## GaAlP2 (R3m), (11-20) surface, 9.6 Å film
GGA-PBEsol results
ionization potential (IP): 5.54 eV

## Mo2S5Se3W2 (Cm, monoclinic)
HSE results
calculated widest band gap in the vicinity of the Fermi level: 1.399 eV
calculated ε(lowest unoccupied) − ε(highest occupied): 1.399 eV

## AlSe (C2/m), sheet, 3 layers
r2SCAN+D3(BJ) results
hole effective mass mh* harmonically averaged over directions: 0.895 m_0

## BiSbSe2Te (C2/m, monoclinic)
PBE+D3(BJ) results
atomic volume: 29.0 Å³/atom

## AlGaS3 (Cc, monoclinic), (010) face, slab thickness = 9.6 Å
r²SCAN results
remark: doubtful
shortest interatomic distance d_min: 2.185 Å

## Pb2Sn2I3Br5, sheet
PET-OMat-S (machine-learned potential) results
remark: doubtful: the cells may differ in a second way, such as a distortion that only some of them made, so their differences needn't come from the stated change
mixing energy relative to isostructural PbSnBr4 and PbSnI4 sheets: 1.709 meV/atom

## C15 Mo2Zr (Fd-3m, cubic), W-for-Mo substitution (W_{Mo}), 1 out of 16
AM05 results
remark: doubtful: it includes the strain energy of another functional's geometry
energy of substitution: 0.03 eV

## BaSrTi2O6 (Imm2), neutral O vacancy (site 2 of 3), 30-atom cell
GGA-PBE results
mean outward relaxation of the nearest neighbours around the defect: 0.079 Å
maximum host-atom displacement: 0.121 Å

## Hf2N3Ti (I4/mmm, tetragonal)
GGA-PBE results
cell length a: 3.151 Å
lattice parameter c: 13.44 Å
crystallographic density Dx: 11.12 g/cm3
average nearest-neighbor distance ⟨dNN⟩: 2.186 Å
shortest interatomic distance d_min: 2.142 Å

## zinc-blende GaSb (F-43m), (110) surface, 17.1 Å film
HSE results
electron affinity (EA): 3.71 eV
expt.: electron affinity = 4.06 eV (single crystal, (110) face, photoelectric threshold minus gap)

## InO4ScZn (Imma, orthorhombic), neutral In vacancy defect (Vac_{In}), 28-atom host supercell
GGA-PBE results
net spin magnetisation per cell: 3 μB
maximum spin magnetic moment on a single atom: 0.356 μB

## CaCdF4 (P4/mmm, tetragonal), (101) face, slab thickness = 12.7 Å
PET-MAD-S 1.6 (machine-learned potential) results
specific surface energy: 0.50 J/m²